First-principles data

At the r2SCAN ΔSCF on r2SCAN+rVV10 geometries level, an S atom (in SH; bonded to H, and to Ge of the surface) of the adsorbed product of the step H2S → SH* + H* (H2S dissociates at a bond to H) on clean Ge(100)-p(2×2) with buckled dimers (surface coverage 0.78 nm⁻²) (remark: not checked against measurements; the product may have lower forms) shows a XPS chemical shift of S 2p3/2 vs. S bonded to 2 H in H₂S(g) of -3.44 eV, a S 2p3/2 binding-energy shift excluding final-state relaxation, relative to S coordinated to 2 H in gaseous H₂S of -0.18 eV and a core-hole screening part of the S 2p3/2 CLS relative to S coordinated to 2 H in an isolated H₂S molecule of -3.26 eV.